## Ti2NbTa2C5 in R3m
DFT (LDA) results
density of states within about 0.4 eV of the Fermi energy: 0.311 states/eV per atom

## WMoS2Te2 in Cm, no. 8
HSE06@PBE results
calculated Eg (direct): 1.815 eV

## B2 MgDy
DFT-PBEsol results
net magnetization: 2.4 μB per atom

## MoCo3 in Pm-3m, no. 221, (111) facet, film thickness 8.2 Å
DFT (r2SCAN) results
remark: doubtful
vacuum work function: 5.0 eV

## MgGeO2 in Pnma, (001) surface, 15.1 Å film
DFT (LDA) results
ionization potential: 5.5 eV

## MoP in P-6m2, (11-20) surface, 9.6 Å film
PET-OMat-S (machine-learned potential) results
surface formation energy: 2.3 J/m²

## AuInTe2 in R3m, no. 160, As substitutional on Te (As(Te)) (next to 3 Au and 1 In), substituted fraction x = 1/14
DFT (LDA) results
remark: doubtful: it includes the strain energy of another functional's geometry
ΔE_sub: 0.1 eV

## ordered W0.5Mo1.5N in Imm2, no. 44
RPBE results
remark: doubtful: it includes the strain energy of another functional's geometry
ΔHf: -0.2 eV per atom

## Bi2O2Se (bismuth oxyselenide) in I4/mmm, no. 139
HSE06@PBE results
calculated Eg (direct): 2.224 eV

## MnZnO2 in P-6m2, (11-20) surface, 3.6 Å film
WC results
remark: not the ground state; doubtful: it includes the strain energy of another functional's geometry
surface formation energy: 1.0 J/m²

## NbMoS4 in Cm, no. 8, two-dimensional (2D) nanosheet, 3-layer
DFT (LDA) results
vacuum work function: 6.3 eV

## CdPb2Cl6 in P-31m, no. 162
DFT (LDA) results
ΔHf: -1.4 eV per atom